Simulation summary

SiO2(101) (α-cristobalite, 4.9 single silanols/nm²), band of the antisymmetric C-H stretch of CH3 bonded to Si (6 modes per cell) at the reacting site before the step O-SiMe3* + SiH2(NEt2)2 → O-SiH2(NEt2)* + SiMe3(NEt2) (earlier: SiMe3(NMe2) binds at O-H and loses NMe2 as HNMe2), supercell cross-section 1.6 nm² by r2SCAN+rVV10 (remark: such values missed their lab check in r2SCAN+rVV10) -> harmonic wavenumber of the band's lowest mode 3089 cm-1, harmonic wavenumber of the band's highest mode 3098 cm-1, harmonic wavenumber (as seen by a field normal to the surface) 3097 cm-1, harmonic wavenumber (as seen by a field parallel to the surface) 3091 cm-1